regular Si-Si bond near the interface of SiO2 on relaxed Si0.25Ge0.75(001), 0.7 Å into the Si0.25Ge0.75 from interface 2, total charge 0, reaction: Si-Si + NH3 → Si-NH2 + H-Si
functional: RPBE
remark: one path at one site in one model; an end point may not be fully relaxed; the path dips below its start; not checked against measurements
energy change from the isolated neutral site and gaseous NH3 to the initial state: 1.34 eV

a regular Si-O bond near the interface of SiO2 on Si0.75Ge0.25(001) strained to Si, 0.8 Å into the amorphous SiO2 from interface 1, total charge 0, reaction: Si-O + NH3 → Si-NH2 + H-O
functional: r²SCAN
remark: one path at one site in one model; may include a change elsewhere in the stack; not checked against measurements
energy change from the isolated neutral site and gaseous NH3 to the initial state: 0.34 eV
energy at the top of the minimum-energy path relative to the unreacted neutral site and isolated NH3: 2.66 eV
relative energy of the final state (zero: separated neutral site and NH3 gas molecule): 2.27 eV